When KNaB2O4 (No. 148) is calculated with DFT-r2SCAN, the net magnetic moment μ is 0.0 μ_B/atom.